Simulation summary

Sc2AlN3 (P-3m1, No. 164) by PET-MAD-S 1.6 (machine-learned potential) → Tr(κL)/3 at 300 K 22.82 W/(m·K), basal-plane (⊥ c) lattice thermal conductivity at T = 300 K 22.32 W/(m·K), phonon thermal conductivity along the c-axis at 300 K 23.83 W/(m·K), Tr(κL)/3 at 300 K with zero isotopic mass variance 22.83 W/(m·K)
InAl2N3 (I-4m2, No. 119) by PET-MAD-S 1.6 (machine-learned potential) → Tr(κL)/3 at 300 K 97.19 W/(m·K), basal-plane (⊥ c) lattice thermal conductivity at T = 300 K 117.8 W/(m·K), Tr(κL)/3 at 300 K with zero isotopic mass variance 97.85 W/(m·K)
Al2B3N5 (R3m, No. 160), -0.75% (0001) biaxial strain by PET-MAD-S 1.6 (machine-learned potential) → Tr(κL)/3 at 300 K 106.6 W/(m·K), basal-plane (⊥ c) lattice thermal conductivity at T = 300 K 131.3 W/(m·K), phonon thermal conductivity along the c-axis at 300 K 57.17 W/(m·K), Tr(κL)/3 at 300 K with zero isotopic mass variance 111.7 W/(m·K)
SrO2 (Pna21) by PET-MAD-S 1.6 (machine-learned potential) → Tr(κL)/3 at 300 K 4.790 W/(m·K), Tr(κL)/3 at 300 K with zero isotopic mass variance 4.799 W/(m·K)